Computed values

When a complex of one oxygen vacancy and added NH near the boundary between an amorphous SiO2 film and the underlying amorphous InGaZnO4 (atomistic model 2) (z = 1.3 Å into amorphous InGaZnO4, with z = 0 at interface 2) is calculated with r2SCAN (remark: one site in one model; shallow levels aren't counted; the passivant doesn't stay bonded at the defect; includes a wider rearrangement of the stack; its depth differs with its charge), the most stable defect charge state with the Fermi energy at the amorphous InGaZnO4 valence-band edge is 4 e and the stable defect charge for the Fermi level at the bottom of the conduction band of amorphous InGaZnO4 is 0.00 e.
We ran HSE06 on an O vacancy with added N near the interface of amorphous Al2O3 on amorphous InGaZnO4 (5.1 Å into the amorphous Al2O3 from interface 2) (remark: one site in one model; shallow levels aren't counted; includes a wider rearrangement of the stack) and found that its most stable defect charge state with the Fermi energy at the amorphous InGaZnO4 valence-band edge is 4 e and its stable defect charge for the Fermi level at the bottom of the conduction band of amorphous InGaZnO4 is -1 e.
We ran TASK on Ga-site Sn with added H close to the a-HfO2/a-InGaZnO4 interface (z = 6.2 Å into amorphous InGaZnO4, with z = 0 at interface 1) (remark: one site in one model; shallow levels aren't counted) and found that its most stable defect charge state with the Fermi energy at the amorphous InGaZnO4 valence-band edge is 2 e and its stable defect charge for the Fermi level at the bottom of the conduction band of amorphous InGaZnO4 is 0.00 e.